PBEsol run on SnSiO4 (Pnc2) (remark: doubtful: the cell and its end members may not have kept one structure) finished: energy of mixing from SnO2 and SiO2 in the Pbcn structure = 98.04 meV/atom